Computed values

Crystal & Space group & System & Method & Remark & Result \\
\hline
conversion of adsorbed HCHO to adsorbed HCO plus adsorbed hydrogen on Ru(0001) covered beforehand by 0.6 p-cymene per nm² & - & 1.59 nm² cell, cymene: p-cymene & RPBE//rev-vdW-DF2 & an adsorbed state may be short-lived & activation energy of the reverse reaction from the separately adsorbed products 0.51 eV \\
4H-SiC & P6₃mc, hexagonal & substitutional Mn on the C site, 4H polytype, quasi-cubic (k) C site, charge +1, 2 unpaired electrons, Mn relaxed off the site, like an interstitial beside a vacancy, no free-carrier scattering, 1e20 defects/cm³, 300 K, relaxation-time approximation & r²SCAN + T-matrix and Boltzmann transport & this method missed its lab check on dopants that give free carriers; the defect's scattering is probably a little low; leaves out scattering by the defect's spin or reorientation & 50% accumulation frequency of the lattice thermal conductivity 2.4 THz; MFP below which phonons contribute 50% of the lattice thermal conductivity 2100 nm \\
H/Si(100)-(2×1) at 1 ML coverage (one H on each dimerized Si) & - & band of the bend of SiH bonded to three Si (12 modes per cell) at the reacting site before the step Si-H* + Ru(EtCp)(dmpd) → Si-Ru(EtCp)* + Hdmpd (dmpd = 2,4-dimethylpentadienyl), 1.2 nm² cell & PBEsol & not checked against measurements & infrared intensity per cell for polarization perpendicular to the surface 0.8 km/mol \\
ordered Hf₀.₅Zr₀.₅O₂ & Pc, monoclinic & H–Ta complex (Hᵢ–Ta_Hf), polar orthorhombic phase, Hf and Zr in alternate (001) planes, charge +1, spin 1/2, about C1 symmetry, nucleus: O with 1 Ta at 2.05 Å, 1 Zr at 2.15 Å, 1 Hf at 2.17 Å and 1 H at 2.18 Å, 2.05 Å from the atom with the most spin & HSE06 & this charge is never the stable one & p-projected spin magnetization within the atom's PAW sphere 0.004 electrons \\
gaseous RhCp(CO)(CNMe) & - & name: carbonyl(cyclopentadienyl)(methyl isocyanide)rhodium & binary-encounter-Bethe (BEB) theory on G0W0 levels//ωB97X-D3(BJ) & not checked against measurements & maximum total electron ionization cross section σ_max 29.9 Å²; energy of the electron-impact ionisation cross-section maximum 74 eV \\
the reaction Mo(N(CH3)2)4* → Mo(N(CH3)2)3* + N(CH3)2* on Mo(321) precovered with 5.4 CH3 per nm² & - & 1.67 nm² cell & harmonic transition-state theory on rev-vdW-DF2 & this method missed its lab check on clean surfaces' barriers; the layer rearranges into a higher form than its reference, and a lower one may exist; the search may have missed a lower arrangement of the layer; may be too fast, as any rise to the separated fragments isn't counted & log10 of the rate constant of the forward reaction in s⁻¹ at 200 °C 11.6; log10 of the rate constant of the forward reaction in s⁻¹ at 300 °C 11.8; log10 of the rate constant of the forward reaction in s⁻¹ at 400 °C 12.0; log₁₀ of the reaction probability per gas-surface collision at 300 °C, without blocking by the layer 0.0 \\
gas-phase reaction ReCl₅ + CH₃OH → Re(CH₃O)Cl₄ + HCl & - & - & transition-state theory with Eckart tunneling on ωB97M-V//ωB97X-D3(BJ) & this method missed its lab check on rates; strong spin-orbit coupling is left out & log10 of the high-pressure-limit rate constant (cm³ molecule⁻¹ s⁻¹) at 100 °C -14.4; log10 of the high-pressure-limit rate constant (cm³ molecule⁻¹ s⁻¹) at 200 °C -14.3; log10 of the high-pressure-limit rate constant (cm³ molecule⁻¹ s⁻¹) at 300 °C -14.2; log10 of the high-pressure-limit rate constant (cm³ molecule⁻¹ s⁻¹) at 400 °C -14.1 \\
AlN & - & Ge–Ge complex (Ge_Al–Ge_Al), charge -1, spin 1/2, about Cs symmetry & HSE06 & this charge is never the stable one & sum of Al atomic spin populations 0.13 electrons; sum of Ge atomic spin populations 0.38 electrons; sum of N atomic spin populations 0.49 electrons \\
Ga₂O₃ in the amorphous state & - & O atom (neighbours Ga at 1.86 Å (which has 4 O), Ga at 1.89 Å (5 O), Ga at 1.92 Å (4 O)), defect-free, quenched sample 7, 1 eV broadening, energy scale calibrated to ZnO's measured peak & r²SCAN with half a core hole & not checked against measurements; a learned potential made the glass & σ_peak (O K-edge absorption, 1st of 2 peaks) 1.42 Mb; O K-edge absorption cross section at the 2nd of 2 peaks 0.81 Mb \\
La₂Si₂O₇ in the amorphous state & - & one triplet O2 molecule, at one cell's bottleneck, centred 1.36 Å from the nearest atom of the undisturbed glass, closest contact O to O 2.51 Å & transition-state theory on r²SCAN+rVV10 & not checked against measurements; a learned potential made the glass; bonds of the glass change; the search can miss sites where the gas takes an electron or reacts; a lower path may be missing; uncertain by an order of magnitude or more; a real film may be far more permeable & decimal logarithm of the permeability P (mol m⁻¹ s⁻¹ Pa⁻¹) of that simulation cell in the dilute-gas limit at 25 °C -54.2; decimal logarithm of the permeability P (mol m⁻¹ s⁻¹ Pa⁻¹) of that simulation cell in the dilute-gas limit at 200 °C -39.9; decimal logarithm of the permeability P (mol m⁻¹ s⁻¹ Pa⁻¹) of that simulation cell in the dilute-gas limit at 400 °C -32.6; decimal logarithm of the permeability P (mol m⁻¹ s⁻¹ Pa⁻¹) of that simulation cell in the dilute-gas limit at 900 °C -25.2 \\
monoclinic ZrO2 & P21/c & Sn on Zr's site, net spin 0 μB at charge 0 and 1 μB at charge -1 & r2SCAN & one charge is never the lowest (negative U) & mass-weighted atomic displacement between the relaxed 0 and -1 charge states 1.66 amu^½ Å; maximum atomic displacement between charge states 0 and -1 0.16 Å \\
free-standing (001) slab of polar orthorhombic (Pca21) Hf₀.₅Zr₀.₅O₂ with 6 cation layers & - & polar axis c, Hf and Zr in alternate planes, 1×2 cell, with 2 × (OH⁻ added on the positive face and H⁺ added on the negative face), doped with 2 Lu for Hf and 1 O vacancy per 53 Å² cell, dopants in the outermost cation layer at the polarization's negative face & PBEsol on r²SCAN+rVV10 geometries & not checked against measurements; sensitive to the arrangement of H & ΔE_vac(doped) − ΔE_vac(undoped) with ΔE_vac taken as positive minus negative polar face 0.04 eV \\
C-doped 2H-MoSe₂ (P63/mmc) with 2.08% of Se sites substituted (6.7×10²⁰ cm⁻³) & - & bulk layered crystal, periodic array of neutral dopants, at the undoped r2SCAN+rVV10 lattice, no spin-orbit coupling & TASK on r²SCAN+rVV10 geometries & not checked against measurements & relative valence-band velocity after folding correction, at a hole filling of one per dopant 0.73; spectral weight retained by the unfolded valence band at the level one hole per dopant would reach 86 %; valence-band weight on C at the depth one hole per dopant would empty the band to 0.9 %; share of the band on the replaced atom before doping, valence band, at the level that one hole per dopant would reach 0.5 % \\
wurtzite CdSe & P6₃mc, hexagonal & Au interstitial & HSE06 + a hydrogenic model with r²SCAN's band mass & a lower state may be missing; spin-orbit coupling matters here, and is left out; less sure for a partly filled d or f shell; this method missed its lab check & (+/0) charge transition level above the VBM 1.57 eV; (+/0) charge transition level below the CBM 0.02 eV \\
decomposition of surface-bound IrF₄ to surface-bound IrF₃ and fluorine adatom on Ir(100) & - & - & harmonic transition-state theory on r²SCAN+rVV10//rev-vdW-DF2 & the same calculation in rev-vdW-DF2 missed its lab check on barriers & log10 of the rate constant of the forward reaction in s⁻¹ at 200 °C 8.9; log10 of the rate constant of the forward reaction in s⁻¹ at 300 °C 9.7; log10 of the rate constant of the forward reaction in s⁻¹ at 400 °C 10.2; common logarithm of the rate constant of the back reaction in s⁻¹ per site, at 300 °C and unit coverages 3.0 \\
near-interfacial V_O defect with one N atom added, a-Al₂O₃ on a-InGaZn₄O₇ & - & 0.2 Å into the amorphous InGaZn4O7 from interface 2 & r2SCAN & one site in one model; a metastable level in HSE06; the glass itself may hold the carrier; includes a wider rearrangement of the stack; the same calculation in HSE06 missed its lab check & thermodynamic transition level ε(+3/+2) relative to the valence band maximum of amorphous InGaZn₄O₇ 1.11 eV \\